First-principles data

diffusion of W along the Σ11 (113)[1-10] symmetric tilt GB in fcc Rh by r²SCAN (remark: this method missed its lab check) → energy of the substitutional W above the most stable state of W there 0.00 eV, energy of the pair of substitutional W and a vacancy on Rh sites above the most stable state of W there 1.48 eV